Simulation summary

DFT-PBEsol run on HfO₂ (polar orthorhombic, No. 29) doped with Sr and Ta on 3.12% and 6.25% of the cation sites respectively, zero external stress, one Hf₂₉Ta₂SrO₆₄ SQS supercell, one domain, index 1 for the long axis and 3 for the polar axis, pointing along P relative to fluorite (remark: not checked against measurements) finished: elastic modulus C11 = 373 GPa, elastic modulus C22 = 386 GPa, elastic modulus C33 = 372 GPa, elastic modulus C23 = 129 GPa, elastic modulus C13 = 114 GPa, elastic modulus C12 = 148 GPa
DFT (LDA) run on polar orthorhombic (Pca21) Hf0.75Zr0.25O2 with Sc on 12.5% of the cation sites and compensating vacancies on 3.12% of the O sites, stress-free, one quasi-random Hf21Zr7Sc4O62 cell, single domain, axis 1 the long one and 3 along the polarization as counted from fluorite (remark: not checked against measurements; the polar phase is strongly distorted) finished: elastic modulus C11 = 370 GPa, elastic modulus C22 = 426 GPa, elastic modulus C33 = 428 GPa, elastic modulus C23 = 145 GPa, elastic modulus C13 = 119 GPa, elastic modulus C12 = 152 GPa
r2SCAN+rVV10 run on HfO₂ (polar orthorhombic, No. 29) doped with Y and P on 3.12% and 3.12% of the cation sites respectively, zero external stress, one Hf₃₀YPO₆₄ SQS supercell, one domain, index 1 for the long axis and 3 for the polar axis, pointing along P relative to fluorite (remark: not checked against measurements) finished: elastic modulus C11 = 362 GPa, elastic modulus C22 = 381 GPa, elastic modulus C33 = 376 GPa, elastic modulus C23 = 136 GPa, elastic modulus C13 = 116 GPa, elastic modulus C12 = 141 GPa
r2SCAN+rVV10 run on wurtzite-type GaN with calcium substituted on 4.17% and tin on 4.17% of the cation sites, fully relaxed, single Ga₄₄Ca₂Sn₂N₄₈ SQS, single domain (remark: not checked against measurements) finished: elastic modulus C11 = 335 GPa, elastic modulus C12 = 132 GPa, elastic modulus C13 = 102 GPa, elastic modulus C33 = 360 GPa, elastic modulus C44 = 88 GPa
DFT (r2SCAN) run on wurtzite-type GaN with beryllium substituted on 12.5% and germanium on 12.5% of the cation sites, fully relaxed, single Ga₃₆Be₆Ge₆N₄₈ SQS, single domain (remark: not checked against measurements) finished: elastic modulus C11 = 366 GPa, elastic modulus C12 = 126 GPa, elastic modulus C13 = 91 GPa, elastic modulus C33 = 390 GPa, elastic modulus C44 = 101 GPa
hybrid DFT (HSE06) run on ZrO₂ (polar orthorhombic, No. 29) doped with Sc and W on 6.25% and 3.12% of the cation sites respectively, zero external stress, one Zr₂₉Sc₂WO₆₄ SQS supercell, one domain, index 1 for the long axis and 3 for the polar axis, pointing along P relative to fluorite (remark: not checked against measurements) finished: elastic modulus C11 = 310 GPa, elastic modulus C22 = 388 GPa, elastic modulus C33 = 384 GPa, elastic modulus C23 = 122 GPa, elastic modulus C13 = 82 GPa, elastic modulus C12 = 115 GPa
DFT (LDA) run on Al-doped wurtzite ZnO with Al on 4.17% of cation sites and charge-compensating vacancies on 2.08% of cation sites, fully relaxed, single Zn₄₅Al₂O₄₈ SQS, single domain (remark: not checked against measurements) finished: elastic modulus C11 = 210 GPa, elastic modulus C12 = 129 GPa, elastic modulus C13 = 114 GPa, elastic modulus C33 = 223 GPa, elastic modulus C44 = 37 GPa